DFT results

1. Ca1 O6 Pu1 Rb2 [Fm3̄m, #225]: r2SCAN E_CB2 − E_CB1 1.04 eV, mh* 6.9 m0, hole density-of-states effective mass 33 m0, Nv at 300 K 4.7e+21 cm⁻³, energy separation between the two highest valence bands 0.00 eV
2. Ce1 Li8 O6 [R3̄, #148]: r2SCAN E_CB2 − E_CB1 0.21 eV, mh* 2.8 m0, hole density-of-states effective mass 8.7 m0, Nv at 300 K 6.4e+20 cm⁻³, energy separation between the two highest valence bands 0.06 eV
3. NaCeO(AsO4) [C2/c]: r2SCAN E_CB2 − E_CB1 0.00 eV, mh* 2.1 m0, hole density-of-states effective mass 7.7 m0, Nv at 300 K 5.4e+20 cm⁻³, energy separation between the two highest valence bands 0.42 eV
4. Cs1 F8 K2 Pa1 [I4̄m2, #119]: r2SCAN E_CB2 − E_CB1 0.00 eV, mh* 20 m0, hole density-of-states effective mass 24 m0, Nv at 300 K 3e+21 cm⁻³, energy separation between the two highest valence bands 0.01 eV
5. Np1 O6 Y1 Zn1 [P3̄1c, #163]: r2SCAN E_CB2 − E_CB1 0.00 eV, mh* 5.2 m0, hole density-of-states effective mass 8.8 m0, Nv at 300 K 6.6e+20 cm⁻³, energy separation between the two highest valence bands 0.00 eV
6. F8 Na3 Pa1 [Pm3̄m, #221]: r2SCAN E_CB2 − E_CB1 0.00 eV, mh* 3.8 m0, hole density-of-states effective mass 7.3 m0, Nv at 300 K 4.9e+20 cm⁻³, energy separation between the two highest valence bands 0.00 eV